Task: estimate the DFT (PBE) result for Ni3Cu (P-6m2, hexagonal).
Answer: magnetic moment 0.42 Bohr magnetons per atom

Q: What does DFT (PBE) give for Zr2Zn (I4/mmm)?
A: The density of electronic states g(E) within roughly 0.2 eV on either side of the Fermi level is 1.093 states/eV per atom, the average band velocity magnitude at E_F is 3.157 10⁵ m/s, the G_VRH is 35.01 GPa, the isotropic Young's modulus in the Voigt–Reuss–Hill (VRH) scheme is 93.83 GPa, the C11 is 135.2 GPa and the C12 is 70.23 GPa.

Task: estimate the DFT-LDA result for GaAlNSb (P3m1, trigonal) (remark: doubtful).
Answer: density of electronic states g(E) within roughly 0.2 eV on either side of the Fermi level 0.284 states/eV per atom and average band velocity magnitude at E_F 7.813 10⁵ m/s

Task: estimate the PET-OMat-S (machine-learned potential) result for CdZn5O6 (P3m1, trigonal).
Answer: mean atomic volume 13.1 Å³ per atom

Q: What does revPBE give for ordered Li2Se0.25S0.75 (Pm-3m, cubic)?
A: The electron effective mass is 0.40 m0.

Task: estimate the Tersoff (force field) result for ordered Ge0.25Si0.75 (C2, monoclinic) (-1.5% biaxial strain in the (001) plane).
Answer: softest optical mode frequency at q = 0 (negative if unstable) 152.6 cm^-1

Q: What does DFT (PBE) give for ordered PbS0.5Se0.5 (R-3m, rhombohedral) (+2.4% biaxial strain in the (10-10) plane)?
A: The mean atomic volume is 29.3 Å³ per atom.

Task: estimate the DFT (PBE) result for TaTi2C3 (Immm, orthorhombic) (+2.25% shear strain between [001] and [100]).
Answer: calculated energy gap 0.00 eV